DFT results

SCAN run on ZrHf2S3Te3 in P3m1 finished: density of states within about 0.2 eV of the Fermi level = 0.229 states/eV per atom
PBEsol run on MgCo2BiO6 (magnesium cobalt bismuth oxide) in R3, P = 4 GPa finished: density of states within about 0.2 eV of the Fermi level = 0.393 states/eV per atom